First-principles data

trigonal PtS₂Se₂Zr (P3̄m1) was studied in PBE+D3(BJ), where its formation energy equals -0.89 eV per atom.